With r2SCAN, we obtain for neutral Ti(i) in Ti4Zr2C5 (R-3m) (33-atom cell, from the pure elements) a formation energy of 1.96 eV. Calculations on a neutral P-on-Sb antisite (site 4 of 5) in In3Ga3PSb5 (Cm) (36-atom cell, from the pure elements) with HSE06 (remark: doubtful: it includes the strain energy of another functional's geometry) yield a formation energy of -0.22 eV.